DFT results

C5H5CuIN3O (C2/c) by r2SCAN+rVV10 → nearest neighbours (N–H) 1.02 Å, nearest neighbours (C–H) 1.08 Å, nearest neighbours (C–O) 1.24 Å, nearest neighbours (C–N) 1.33 Å, nearest neighbours (Cu–N) 2.00 Å, nearest neighbours (Cu–I) 2.60 Å
CrMn6P4 (P-6m2) by DFT-r2SCAN → permittivity at 633 nm (ε1) 4.8, permittivity at 633 nm (ε2) 20
ScZr2Ru4Al (R-3m) by DFT-r2SCAN → resistivity times mean free path along worst axis 15.5 ×10⁻¹⁶ Ω m²
SrFe3(P2O7)2 (P2_1/c) by DFT-HSE06 → sizes of the largest moments within atomic spheres (Fe) 3.51 μB